Within HSE06-D3(BJ)//r2SCAN+rVV10, HfCl4 adsorbed on a full inhibitor layer of butylphosphonic acid (bound by BuPO3H2 + OH* → PC4H10O3* + H2O; 3.4 per nm²), less one molecule per cell, on amorphous SiO2 with 4.1 OH per nm² (1.45 nm² cell) (remark: not checked against measurements; one patch of a glass that a learned potential made; the slab has a lower form) is found to have a molecular ΔE_ads (negative for binding) of -2.40 eV.
Within optB88-vdW//r2SCAN+rVV10, MoO2Cl2 adsorbed on a full inhibitor layer of (dimethylamino)trimethylsilane (bound by SiMe3(NMe2) → SiC5H14N* + ½ H2; 2.0 per nm²), less one molecule per cell, on bare W(110) (1.48 nm² cell) (remark: not checked against measurements; the adsorbed precursor has a lower state, perhaps behind a barrier) is found to have a molecular ΔE_ads (negative for binding) of -4.66 eV.
Within rev-vdW-DF2//r2SCAN+rVV10, MoCl5 adsorbed on a full inhibitor layer of pivalic acid (bound by tBuCOOH + NH2* → C5H9O2* + NH3; 3.4 per nm²), less one molecule per cell, on NH2/NH-terminated amorphous Si3N4 (4.3 NH2/nm², 4.3 NH/nm²) (surface cell area 1.16 nm²) (remark: not checked against measurements; one patch of a glass that a learned potential made; the slab has a lower form) is found to have a molecular ΔE_ads (negative for binding) of -0.97 eV.
Within rev-vdW-DF2//r2SCAN+rVV10, tetrakis(dimethylamido)hafnium adsorbed on a full inhibitor layer of 3-hexyne (bound by hexyne → C6H9* + ½ H2; 3.3 per nm²) on clean Mo(110) surface (surface cell area 1.54 nm²) (remark: not checked against measurements) is found to have a molecular ΔE_ads (negative for binding) of -0.62 eV.
Within optB88-vdW//r2SCAN+rVV10, tricarbonyl(trimethylenemethane)ruthenium adsorbed on a full inhibitor layer of 1,2,4-triazole (bound by triazole → C2H3N3*; 3.8 per nm²), less one molecule per cell, on clean Ru(0001) surface (surface cell area 1.57 nm²) (remark: not checked against measurements; it binds more strongly between the inhibitors) is found to have a molecular ΔE_ads (negative for binding) of -0.93 eV.
Within rev-vdW-DF2//r2SCAN+rVV10, HfCl4 adsorbed on a full inhibitor layer of 2,2,6,6-tetramethyl-3,5-heptanedione (enol) (bound by Hthd + OH* → C11H19O2* + H2O; 1.7 per nm²) on amorphous HfO2 with 6.7 OH/nm² (surface cell area 1.19 nm²) (remark: not checked against measurements; one patch of a glass that a learned potential made) is found to have a molecular ΔE_ads (negative for binding) of -0.35 eV.
Methoxytrimethylsilane adsorbed on amorphous Al2O3 with 7.2 OH/nm² (surface cell area 1.11 nm²) was studied in ωB97M-V//r2SCAN+rVV10 (remark: not checked against measurements; one patch of a glass that a learned potential made; the slab has a lower form), where its molecular ΔE_ads (negative for binding) equals -1.28 eV.
Bis(cyclopentadienyl)dihydridomolybdenum adsorbed on amorphous MoO3 with 4.1 × 10¹⁴ OH/cm² (model of Mo native oxide) (surface cell area 1.46 nm²) was studied in HSE06-D3(BJ)//r2SCAN+rVV10 (remark: not checked against measurements; one patch of a glass that a learned potential made), where its molecular ΔE_ads (negative for binding) equals -2.42 eV.
Within r2SCAN+rVV10, MoCl5 adsorbed on a full inhibitor layer of 3-hexyne (bound by hexyne → C6H9* + ½ H2; 2.7 per nm²) on clean Cu(111) surface (surface cell area 1.48 nm²) (remark: not checked against measurements) is found to have a molecular ΔE_ads (negative for binding) of -2.06 eV.
(tert-butyl)phosphine adsorbed on H-passivated Si(110) with a single H bonded to every outermost Si atom (surface cell area 1.25 nm²) was studied in optB88-vdW//r2SCAN+rVV10 (remark: not checked against measurements), where its molecular ΔE_ads (negative for binding) equals -0.42 eV.
Within optB88-vdW//r2SCAN+rVV10, bis(ethylcyclopentadienyl)ruthenium adsorbed on a full inhibitor layer of butyltrihydroxysilane (bound by Si(nBu)(OH)3 → SiC4H11O3* + ½ H2; 5.6 per nm²) on clean TiN(100) (surface cell area 1.78 nm²) (remark: not checked against measurements; its electronic state is in doubt) is found to have a molecular ΔE_ads (negative for binding) of -0.66 eV.